| formula | space group | method | remark | volume [Å³/atom] |
|---|---|---|---|---|
| trigonal ordered ZnS₀.₂₅Se₀.₇₅ | P3m1, No. 156 | hybrid DFT (HSE06) | - | 22.4 |
| monoclinic Sr₄PdAu₃Zn₄ | Pm, No. 6 | DFT (r2SCAN) | - | 23.3 |
| hexagonal WGe₂ (tungsten digermanide) | P6₂22, No. 180 | optB88-vdW | - | 15.8 |
| rhombohedral ScO (scandium monoxide) | R3̄m, No. 166 | r2SCAN+D3(BJ)-ATM | - | 14.1 |
| monoclinic TiNbS₄ | P2/m, No. 10 | GFN1-xTB (tight binding) | doubtful: it relaxed to a cell whose proportions differ from the given one's by over 8% | 16.0 |
| tetragonal Hf₂TiSi₂ | P4/mbm, No. 127 | DFT (r2SCAN) | - | 17.1 |
| tetragonal AgCuTeO | P4/nmm, No. 129 | SG4 | - | 18.4 |
| La8Te3S9 | C2 | hybrid DFT (HSE06) | - | 33.4 |
| tetragonal ordered Hg₀.₇₅Zn₀.₂₅Se | I4̄2m, No. 121 | PET-MAD-S 1.6 (machine-learned potential) | - | 27.8 |
| monoclinic PdSnSe₄ | C2/m, No. 12 | r2SCAN+D3(BJ) | - | 23.3 |
| cubic ZrPdCuIn | F4̄3m, No. 216 | DFT (r2SCAN) | - | 17.1 |
| Mg2HgHf3Ti3Ag3 | Cmm2 | MACE-MPA-0 (machine-learned potential) | - | 19.6 |